Relaxed structures from a DFT study of Se on Ge's site at the 30° Shockley partial in Ge (Fd-3m)

They can include metastable forms and reference structures, such as a clean host or a free molecule. Learned potentials proposed many of the starting structures, and made any amorphous part.

The defect in the dipole's cell (Ge575Se), relaxed in r2SCAN:
576
Lattice="21.4749 -19.7064 0.976 20.3655 19.7064 -0.8394 0 0 16.0607" pbc="T T T"
Ge 12.513 9.427 -0.339
Ge 28.778 10.238 -0.27
Ge 17.222 6.147 -0.164
Ge 26.495 6.96 -0.183
Ge 19.525 9.418 -0.151
Ge 26.473 9.41 -0.195
Ge 14.853 10.24 -0.22
Ge 14.878 12.711 -0.197
Ge 17.277 3.688 -0.093
Ge 24.245 3.684 -0.074
Ge 24.189 6.138 -0.131
Ge 19.544 6.96 -0.134
Ge 21.844 10.235 -0.145
Ge 21.853 12.693 -0.118
Ge 17.219 13.519 -0.128
Ge 24.168 13.513 -0.144
Ge 24.206 15.97 -0.08
Ge 21.942 2.859 -0.049
Ge 17.278 15.982 -0.048
Ge 19.619 16.809 -0.026
Ge 19.75 -0.417 0.091
Ge 15.197 0.404 0.074
Ge 22.052 0.404 0.073
Ge 12.935 -0.431 0.154
Ge 12.97 -2.903 0.286
Ge 26.894 -2.86 0.268
Ge 29.33 -6.945 0.422
Ge 31.658 -3.597 0.448
Ge 10.748 -6.306 0.459
Ge 31.669 -6.095 0.524
Ge 10.742 -3.899 0.458
Ge 8.414 -7.034 0.589
Ge 6.142 -2.893 0.7
Ge 34.034 -2.864 0.849
Ge 6.209 -0.408 0.871
Ge 3.955 0.429 0.968
Ge 41.279 -0.424 1.113
Ge 34.432 -0.416 1.224
Ge 38.985 0.418 1.182
Ge 4.234 2.887 1.198
Ge 6.604 3.687 1.278
Ge 6.649 6.155 1.366
Ge 34.599 3.749 1.473
Ge 34.576 6.199 1.529
Ge 8.997 6.942 1.578
Ge 11.345 10.274 1.64
Ge 32.261 3.06 1.672
Ge 13.712 6.139 1.745
Ge 29.972 6.974 1.702
Ge 29.952 9.424 1.708
Ge 9.602 -0.655 1.792
Ge 11.435 2.811 1.752
Ge 13.755 3.672 1.831
Ge 27.668 6.151 1.814
Ge 16.039 6.962 1.827
Ge 16.028 9.427 1.804
Ge 25.314 10.226 1.82
Ge 25.314 12.676 1.843
Ge 18.457 2.862 1.938
Ge 25.42 2.863 1.934
Ge 20.77 3.681 1.945
Ge 27.712 3.699 1.871
Ge 20.712 6.137 1.883
Ge 23.025 6.955 1.874
Ge 23.002 9.409 1.858
Ge 18.358 10.237 1.852
Ge 18.375 12.698 1.881
Ge 20.702 13.517 1.899
Ge 30.09 -0.39 2.008
Ge 25.57 0.409 2.044
Ge 20.754 15.975 1.972
Ge 23.077 16.806 1.952
Ge 16.287 -0.421 2.134
Ge 23.264 -0.418 2.071
Ge 11.75 0.383 2.133
Ge 18.586 0.407 2.092
Ge 18.759 -16.815 2.19
Ge 21.085 -15.986 2.168
Ge 21.137 -13.526 2.245
Ge 21.068 -3.692 2.21
Ge 16.421 -2.878 2.225
Ge 23.381 -2.873 2.217
Se 32.345 0.631 2.158
Ge 16.524 -12.698 2.301
Ge 23.465 -12.706 2.261
Ge 16.52 -10.245 2.329
Ge 23.484 -10.242 2.294
Ge 18.834 -9.425 2.29
Ge 25.816 -9.425 2.343
Ge 18.811 -6.969 2.278
Ge 25.808 -6.956 2.323
Ge 14.172 -6.17 2.345
Ge 21.125 -6.149 2.268
Ge 14.129 -3.714 2.291
Ge 28.1 -3.655 2.322
Ge 28.142 -6.131 2.404
Ge 9.583 -3.012 2.431
Ge 30.451 -2.822 2.414
Ge 30.492 -10.277 2.51
Ge 11.897 -9.467 2.457
Ge 11.882 -7.027 2.479
Ge 32.838 -6.943 2.577
Ge 7.255 -6.218 2.609
Ge 7.278 -3.779 2.651
Ge 35.186 -6.155 2.774
Ge 7.581 0.375 2.797
Ge 35.227 -3.684 2.872
Ge 37.597 -2.891 2.943
Ge 2.843 -0.428 2.965
Ge 0.564 0.417 3.022
Ge 37.824 -0.426 3.176
Ge 35.544 0.437 3.297
Ge 7.802 2.823 3.268
Ge 35.677 2.91 3.471
Ge 10.176 6.082 3.622
Ge 33.432 6.991 3.57
Ge 10.173 3.585 3.684
Ge 31.122 6.194 3.706
Ge 12.511 6.941 3.724
Ge 12.514 9.427 3.678
Ge 28.788 10.237 3.73
Ge 31.134 3.75 3.76
Ge 26.504 6.964 3.829
Ge 26.478 9.415 3.816
Ge 14.85 10.248 3.797
Ge 14.87 12.722 3.824
Ge 14.95 2.854 3.883
Ge 28.86 2.888 3.882
Ge 17.272 3.68 3.923
Ge 24.253 3.683 3.938
Ge 17.217 6.141 3.852
Ge 24.197 6.139 3.878
Ge 19.54 6.956 3.881
Ge 19.525 9.416 3.862
Ge 21.845 10.234 3.868
Ge 21.86 12.694 3.894
Ge 17.214 13.519 3.889
Ge 24.179 13.514 3.867
Ge 24.227 15.973 3.93
Ge 21.95 2.86 3.961
Ge 17.267 15.979 3.972
Ge 19.606 16.807 3.991
Ge 19.792 -0.416 4.088
Ge 26.71 -0.412 4.086
Ge 15.075 0.401 4.121
Ge 22.09 0.405 4.067
Ge 29.001 0.439 4.054
Ge 22.222 -16.817 4.165
Ge 17.627 -15.981 4.225
Ge 24.561 -15.986 4.19
Ge 17.593 -3.699 4.232
Ge 24.564 -3.692 4.246
Ge 19.895 -2.872 4.205
Ge 12.768 -0.456 4.23
Ge 17.664 -13.524 4.295
Ge 24.62 -13.525 4.271
Ge 19.982 -12.703 4.262
Ge 26.96 -12.714 4.338
Ge 19.992 -10.245 4.294
Ge 15.364 -9.433 4.349
Ge 22.313 -9.426 4.298
Ge 15.343 -6.981 4.34
Ge 22.294 -6.967 4.284
Ge 17.649 -6.154 4.287
Ge 24.617 -6.152 4.314
Ge 12.972 -2.904 4.307
Ge 26.883 -2.863 4.295
Ge 13.065 -10.279 4.43
Ge 26.986 -10.244 4.365
Ge 29.332 -6.944 4.445
Ge 29.324 -9.429 4.487
Ge 10.7 -6.175 4.482
Ge 31.666 -6.085 4.544
Ge 10.684 -3.712 4.488
Ge 31.692 -3.589 4.512
Ge 8.407 -7.022 4.597
Ge 6.186 -2.926 4.704
Ge 6.403 -0.459 4.819
Ge 34.067 -2.812 4.871
Ge 4.102 0.407 4.933
Ge 41.239 -0.427 5.14
Ge 34.245 -0.357 5.235
Ge 38.958 0.415 5.217
Ge 4.256 2.877 5.201
Ge 6.617 3.679 5.273
Ge 6.658 6.15 5.37
Ge 34.543 3.762 5.511
Ge 34.581 6.198 5.559
Ge 9.003 6.941 5.588
Ge 32.283 2.874 5.726
Ge 29.958 7 5.728
Ge 29.945 9.44 5.723
Ge 11.346 10.277 5.655
Ge 11.405 2.793 5.781
Ge 13.701 6.126 5.764
Ge 27.662 6.152 5.832
Ge 16.033 6.953 5.841
Ge 16.026 9.42 5.815
Ge 25.313 10.223 5.834
Ge 18.463 2.863 5.95
Ge 13.738 3.654 5.851
Ge 27.703 3.699 5.896
Ge 20.715 6.137 5.895
Ge 23.028 6.953 5.885
Ge 23.002 9.407 5.871
Ge 18.358 10.233 5.865
Ge 18.379 12.695 5.892
Ge 25.309 12.672 5.863
Ge 20.707 13.516 5.909
Ge 25.411 2.865 5.955
Ge 20.774 3.681 5.956
Ge 20.762 15.975 5.978
Ge 23.088 16.808 5.957
Ge 16.325 -0.422 6.098
Ge 23.233 -0.42 6.099
Ge 30.228 -0.347 6.064
Ge 18.614 0.408 6.074
Ge 25.527 0.41 6.078
Ge 18.754 -16.819 6.212
Ge 21.078 -15.986 6.187
Ge 21.066 -3.692 6.226
Ge 16.426 -2.879 6.231
Ge 23.377 -2.874 6.233
Ge 21.132 -13.528 6.262
Ge 16.522 -12.692 6.32
Ge 23.458 -12.705 6.279
Ge 16.523 -10.241 6.347
Ge 23.478 -10.245 6.31
Ge 18.834 -9.422 6.308
Ge 18.81 -6.967 6.298
Ge 25.799 -6.967 6.339
Ge 21.123 -6.149 6.285
Ge 14.135 -3.717 6.31
Ge 28.093 -3.674 6.338
Ge 11.577 0.356 6.254
Ge 11.897 -9.47 6.441
Ge 25.808 -9.431 6.36
Ge 11.886 -7.032 6.439
Ge 14.178 -6.171 6.352
Ge 28.127 -6.141 6.421
Ge 30.405 -2.793 6.422
Ge 30.494 -10.277 6.524
Ge 32.839 -6.941 6.592
Ge 7.248 -6.225 6.629
Ge 9.55 -3.001 6.579
Ge 32.417 0.584 6.577
Ge 7.256 -3.788 6.7
Ge 35.183 -6.139 6.799
Ge 35.223 -3.665 6.886
Ge 2.898 -0.423 6.924
Ge 7.396 0.413 6.92
Ge 37.598 -2.884 6.965
Ge 0.611 0.416 6.994
Ge 37.819 -0.424 7.222
Ge 9.532 -0.648 7.254
Ge 35.527 0.405 7.269
Ge 7.766 2.846 7.301
Ge 35.669 2.879 7.464
Ge 10.168 6.086 7.641
Ge 33.419 7.018 7.585
Ge 10.155 3.591 7.705
Ge 31.127 3.786 7.703
Ge 31.107 6.219 7.73
Ge 12.506 6.941 7.74
Ge 12.515 9.426 7.69
Ge 28.774 10.244 7.743
Ge 26.494 6.962 7.844
Ge 26.472 9.411 7.832
Ge 14.854 10.241 7.809
Ge 14.88 12.712 7.828
Ge 14.965 2.854 7.894
Ge 28.867 2.887 7.901
Ge 17.279 3.687 7.935
Ge 17.224 6.146 7.865
Ge 24.189 6.138 7.895
Ge 19.546 6.959 7.895
Ge 19.526 9.417 7.878
Ge 21.846 10.234 7.883
Ge 21.854 12.692 7.911
Ge 17.222 13.515 7.902
Ge 24.169 13.513 7.884
Ge 24.207 15.97 7.949
Ge 28.955 0.424 8.002
Ge 21.941 2.859 7.979
Ge 24.242 3.684 7.955
Ge 17.285 15.975 7.976
Ge 19.626 16.807 8.003
Ge 19.751 -0.416 8.114
Ge 26.682 -0.413 8.107
Ge 15.201 0.404 8.102
Ge 22.052 0.404 8.091
Ge 22.235 -16.819 8.172
Ge 17.613 -15.988 8.242
Ge 24.573 -15.991 8.193
Ge 17.587 -3.693 8.249
Ge 19.89 -2.871 8.222
Ge 12.936 -0.431 8.182
Ge 17.663 -13.53 8.309
Ge 24.625 -13.53 8.279
Ge 19.979 -12.706 8.279
Ge 26.966 -12.724 8.348
Ge 19.992 -10.248 8.31
Ge 22.311 -9.428 8.315
Ge 22.293 -6.97 8.3
Ge 24.614 -6.155 8.329
Ge 17.64 -6.149 8.304
Ge 24.559 -3.696 8.263
Ge 12.971 -2.902 8.315
Ge 26.874 -2.866 8.304
Ge 26.986 -10.252 8.378
Ge 13.05 -10.244 8.449
Ge 15.36 -9.426 8.365
Ge 15.335 -6.977 8.358
Ge 29.323 -9.434 8.502
Ge 29.327 -6.95 8.456
Ge 10.748 -6.305 8.487
Ge 10.742 -3.898 8.486
Ge 31.66 -3.591 8.495
Ge 8.412 -7.03 8.607
Ge 31.66 -6.086 8.557
Ge 6.143 -2.896 8.728
Ge 34.027 -2.808 8.882
Ge 6.206 -0.41 8.9
Ge 3.95 0.428 8.997
Ge 41.319 -0.429 9.14
Ge 39.044 0.413 9.198
Ge 4.234 2.886 9.228
Ge 34.257 -0.347 9.273
Ge 6.603 3.686 9.308
Ge 6.649 6.154 9.396
Ge 34.562 3.753 9.505
Ge 34.583 6.194 9.559
Ge 8.997 6.94 9.608
Ge 32.244 3.014 9.721
Ge 29.937 7.046 9.729
Ge 29.934 9.473 9.739
Ge 11.347 10.272 9.668
Ge 9.6 -0.654 9.82
Ge 11.435 2.81 9.781
Ge 13.713 6.138 9.775
Ge 27.657 6.161 9.847
Ge 16.029 9.425 9.831
Ge 25.314 10.228 9.849
Ge 13.755 3.671 9.861
Ge 27.699 3.706 9.9
Ge 20.713 6.137 9.913
Ge 16.041 6.961 9.856
Ge 23.026 6.955 9.903
Ge 23.003 9.409 9.888
Ge 18.36 10.235 9.883
Ge 18.378 12.696 9.911
Ge 25.314 12.677 9.873
Ge 20.705 13.515 9.93
Ge 30.077 -0.388 10.047
Ge 18.458 2.863 9.969
Ge 25.407 2.87 9.97
Ge 20.769 3.68 9.975
Ge 20.758 15.974 10.001
Ge 23.081 16.805 9.983
Ge 23.222 -0.419 10.111
Ge 18.591 0.408 10.122
Ge 25.505 0.413 10.086
Ge 18.773 -16.82 10.214
Ge 21.091 -15.986 10.197
Ge 21.064 -3.693 10.241
Ge 23.373 -2.874 10.248
Ge 16.291 -0.419 10.163
Ge 11.749 0.382 10.162
Ge 21.14 -13.528 10.273
Ge 16.522 -12.69 10.329
Ge 23.466 -12.709 10.291
Ge 23.48 -10.248 10.324
Ge 18.834 -9.422 10.32
Ge 18.81 -6.967 10.309
Ge 21.122 -6.149 10.299
Ge 14.13 -3.71 10.32
Ge 16.423 -2.875 10.255
Ge 32.238 0.649 10.333
Ge 16.523 -10.24 10.359
Ge 25.809 -9.434 10.373
Ge 25.796 -6.97 10.353
Ge 14.173 -6.164 10.375
Ge 28.124 -6.146 10.434
Ge 28.08 -3.68 10.351
Ge 30.399 -2.814 10.427
Ge 30.493 -10.279 10.539
Ge 11.893 -9.455 10.487
Ge 11.882 -7.018 10.509
Ge 9.583 -3.012 10.46
Ge 32.843 -6.947 10.596
Ge 7.257 -6.221 10.637
Ge 7.278 -3.781 10.68
Ge 35.191 -6.153 10.797
Ge 7.577 0.373 10.828
Ge 35.235 -3.683 10.866
Ge 37.609 -2.892 10.963
Ge 2.85 -0.429 11.003
Ge 0.574 0.416 11.06
Ge 37.897 -0.434 11.182
Ge 35.634 0.394 11.229
Ge 7.801 2.822 11.299
Ge 35.7 2.875 11.458
Ge 33.429 7.01 11.586
Ge 10.173 3.583 11.714
Ge 31.101 3.886 11.709
Ge 10.176 6.081 11.652
Ge 31.091 6.292 11.725
Ge 12.516 9.425 11.705
Ge 12.511 6.94 11.754
Ge 26.474 9.423 11.85
Ge 14.852 10.245 11.825
Ge 28.781 10.252 11.774
Ge 14.874 12.719 11.845
Ge 14.95 2.855 11.914
Ge 28.87 2.894 11.898
Ge 17.218 6.141 11.883
Ge 24.193 6.143 11.914
Ge 19.541 6.956 11.913
Ge 26.497 6.973 11.859
Ge 19.526 9.416 11.894
Ge 21.846 10.234 11.9
Ge 21.861 12.693 11.926
Ge 17.216 13.518 11.92
Ge 24.18 13.513 11.899
Ge 28.91 0.423 12.036
Ge 21.944 2.863 11.996
Ge 17.272 3.68 11.954
Ge 24.244 3.688 11.97
Ge 17.272 15.979 11.994
Ge 24.228 15.972 11.962
Ge 19.611 16.807 12.022
Ge 19.784 -0.414 12.129
Ge 26.643 -0.412 12.12
Ge 22.077 0.408 12.113
Ge 22.228 -16.817 12.194
Ge 17.634 -15.982 12.242
Ge 24.565 -15.987 12.221
Ge 19.895 -2.87 12.238
Ge 15.077 0.402 12.151
Ge 17.671 -13.525 12.315
Ge 24.622 -13.526 12.302
Ge 19.986 -12.703 12.29
Ge 19.993 -10.244 12.324
Ge 22.313 -9.427 12.328
Ge 22.291 -6.969 12.315
Ge 17.65 -6.15 12.317
Ge 24.613 -6.154 12.344
Ge 17.593 -3.696 12.264
Ge 24.556 -3.696 12.278
Ge 12.973 -2.903 12.337
Ge 26.87 -2.862 12.316
Ge 12.77 -0.455 12.26
Ge 26.961 -12.715 12.369
Ge 26.986 -10.245 12.395
Ge 15.366 -9.423 12.376
Ge 15.345 -6.973 12.37
Ge 13.068 -10.265 12.458
Ge 29.326 -9.431 12.517
Ge 29.334 -6.948 12.467
Ge 10.699 -6.171 12.514
Ge 10.684 -3.709 12.52
Ge 31.686 -3.598 12.495
Ge 8.403 -7.012 12.636
Ge 31.672 -6.092 12.563
Ge 6.189 -2.93 12.737
Ge 34.079 -2.853 12.878
Ge 6.404 -0.462 12.854
Ge 32.307 0.639 12.909
Ge 4.104 0.406 12.972
Ge 34.453 -0.417 13.208
Ge 41.247 -0.428 13.184
Ge 38.968 0.414 13.242
Ge 4.257 2.876 13.234
Ge 6.618 3.679 13.305
Ge 6.658 6.15 13.401
Ge 34.589 3.782 13.482
Ge 32.299 2.983 13.604
Ge 34.593 6.216 13.567
Ge 9.003 6.94 13.618
Ge 11.347 10.273 13.684
Ge 11.405 2.792 13.812
Ge 13.701 6.126 13.795
Ge 29.95 7.018 13.769
Ge 16.026 9.421 13.845
Ge 29.942 9.454 13.77
Ge 13.738 3.654 13.882
Ge 27.698 3.709 13.896
Ge 20.713 6.138 13.929
Ge 27.657 6.161 13.861
Ge 16.033 6.954 13.872
Ge 23.025 6.955 13.919
Ge 23.001 9.409 13.905
Ge 18.358 10.234 13.897
Ge 25.311 10.225 13.869
Ge 18.378 12.696 13.924
Ge 25.308 12.673 13.897
Ge 20.706 13.517 13.941
Ge 30.282 -0.362 13.953
Ge 18.461 2.864 13.983
Ge 25.409 2.87 13.985
Ge 20.771 3.682 13.991
Ge 20.761 15.976 14.011
Ge 23.087 16.808 13.99
Ge 16.322 -0.422 14.133
Ge 23.229 -0.417 14.148
Ge 18.609 0.409 14.112
Ge 25.521 0.414 14.123
Ge 18.761 -16.818 14.23
Ge 21.085 -15.984 14.216
Ge 21.135 -13.525 14.291
Ge 16.534 -12.683 14.337
Ge 23.461 -12.702 14.309
Ge 23.482 -10.24 14.34
Ge 18.838 -9.418 14.337
Ge 18.811 -6.964 14.328
Ge 21.124 -6.147 14.317
Ge 14.134 -3.715 14.342
Ge 21.065 -3.691 14.259
Ge 16.425 -2.878 14.262
Ge 23.377 -2.872 14.265
Ge 11.578 0.356 14.285
Ge 16.527 -10.234 14.373
Ge 25.813 -9.425 14.39
Ge 25.806 -6.959 14.367
Ge 14.178 -6.169 14.383
Ge 28.138 -6.133 14.443
Ge 28.1 -3.661 14.357
Ge 30.432 -2.798 14.417
Ge 11.896 -9.466 14.47
Ge 11.886 -7.029 14.471
Ge 30.495 -10.279 14.553
Ge 32.84 -6.946 14.614
Ge 9.551 -3.001 14.611
Ge 7.248 -6.224 14.67
Ge 7.256 -3.788 14.736
Ge 35.186 -6.159 14.826
Ge 35.232 -3.688 14.901
Ge 37.596 -2.891 14.989
Ge 2.895 -0.423 14.964
Ge 0.605 0.416 15.037
Ge 7.4 0.412 14.952
Ge 37.791 -0.425 15.237
Ge 9.534 -0.649 15.286
Ge 35.505 0.457 15.26
Ge 7.767 2.846 15.332
Ge 35.677 2.917 15.463
Ge 33.433 7.011 15.6
Ge 10.156 3.592 15.736
Ge 31.144 3.708 15.669
Ge 10.168 6.086 15.672
Ge 31.138 6.171 15.731
Ge 12.505 6.942 15.771
Ge 14.964 2.854 15.926
Ge 28.86 2.904 15.904
Ge 29.079 0.459 15.961
Ge 26.769 -0.408 16.109
Ge 22.233 -16.817 16.205
Ge 24.573 -15.99 16.226
Ge 17.632 -15.98 16.262
Ge 17.664 -13.522 16.333
Ge 24.626 -13.527 16.31
Ge 19.983 -12.702 16.308
Ge 19.995 -10.244 16.34
Ge 22.316 -9.423 16.345
Ge 22.3 -6.964 16.33
Ge 17.639 -6.15 16.334
Ge 17.586 -3.694 16.28
Ge 24.569 -3.687 16.292
Ge 19.888 -2.872 16.254
Ge 26.967 -12.722 16.379
Ge 26.988 -10.248 16.408
Ge 15.361 -9.431 16.393
Ge 15.334 -6.979 16.388
Ge 24.624 -6.146 16.359
Ge 13.05 -10.248 16.476
Ge 29.326 -9.431 16.531
